Within r2SCAN+rVV10, InRbTe2 in I4/mcm, no. 140 is found to have a κ_L along the highest-κ direction at room temperature (r2SCAN, BTE) of 2.37 W/m·K.
ScTa3O9 in P21/m was studied in DFT (r2SCAN), where its κ_L along the highest-κ direction at room temperature (r2SCAN, BTE) equals 5.09 W/m·K.
Within DFT (r2SCAN), BaRh2Si9 in C2/c is found to have a κ_L along the highest-κ direction at room temperature (r2SCAN, BTE) of 7.22 W/m·K.
Mg2AsN3 in Cmc2_1, no. 36 was studied in DFT (r2SCAN), where its κ_L along the highest-κ direction at room temperature (r2SCAN, BTE) equals 49.07 W/m·K.